CoNiCu8 (No. 10)
functional: SevenNet-l3i5 (machine-learned potential)
formation energy: 0.01 eV per atom

SnGe4C7 (No. 156)
functional: HSE06 hybrid DFT
average DOS within approximately ±0.4 eV of the Fermi level: 0.138 states/eV per atom

HgZnSe2 (Cm), at 4 GPa
functional: mBJ
computed bandgap energy: 1.23 eV

NiSiO3 (R-3), -2.25% uniaxial strain along [0001], other dimensions held
functional: TASK
computed bandgap energy: 2.26 eV

In4PAs3 (No. 115)
functional: DFT (PBEsol)
elastic constant C44: 35.95 GPa
Poisson's ratio (Hill): 0.298
Vickers hardness (empirical model): 4.085 GPa
speed of sound (longitudinal, polycrystalline): 4.179 km s⁻¹
aggregate shear-wave velocity V_S: 2.240 km s⁻¹
Debye temperature from elastic constants: 246.7 K

Ag2In2Se3S (No. 6)
functional: r2SCAN meta-GGA
computed bandgap energy: 0.00 eV

Ga3AlBSb5 (R3m)
functional: r2SCAN meta-GGA
density ρ: 5.294 g/cm3
mean nearest-neighbor separation: 2.544 Å
unit cell dimension a: 4.224 Å
cell parameter along the c axis: 52.10 Å
average distance from the Sb site to its first coordination shell: 2.589 Å

PdPtF6 (No. 148), +1% strain along [0001], no Poisson relaxation
functional: DFT (PBEsol)
average DOS within approximately ±0.2 eV of the Fermi level: 1.156 states/eV per atom
strain energy: 0.245 meV per atom
uniaxial stress (+ tensile, − compressive): 0.717 GPa

rutile-type ZrO2 (P42/mnm), +2% biaxial strain in the (001) plane
functional: DFT (PBEsol)
min. optical phonon freq. at Γ (imag. as negative): 121.4 1/cm
κ_l,avg (300 K): 13.98 W/m-K
lattice thermal conductivity perpendicular to the c axis at room temperature: 11.47 W/m-K
c-axis lattice thermal conductivity at room temperature: 18.99 W/m-K
average κ_L at room temperature (isotopically pure): 14.15 W/m-K
experiment: unstrained ZrO2 (fluorite, Fm-3m): thermal conductivity 2.1 W/(m K); unstrained ZrO2 (phase not stated): thermal conductivity 2 W/(m K) (273 to 1473 K), thermal conductivity 2.1 W/(m K) (ceramic, 298 K)

NbAu (No. 51), constrained to the NbPt lattice
functional: DFT (PBEsol)
electron-phonon resistivity at 300 K: 13.5 μΩ-cm

LiSr2AgO4 (No. 123), ε_[001] = +1.5%, uniaxial
functional: AM05
computed minimum direct energy gap: 0.646 eV

VAl (No. 51)
functional: DFT (PBEsol)
min. optical phonon freq. at Γ (imag. as negative): -113.7 1/cm

LaAuAgGe2 (No. 119)
functional: MACE-MPA-0 (machine-learned potential)
bulk modulus B: 83 GPa

Ti3Cu (Pm-3n)
functional: EAM (force field)
bulk modulus B: 96 GPa

AgAuSn2 (No. 123)
functional: PET-OMat-S (machine-learned potential)
atomic volume: 22.5 A^3/atom

W2Mo3C5 (P-6m2)
functional: OFR2
average DOS within approximately ±0.2 eV of the Fermi level: 0.194 states/eV per atom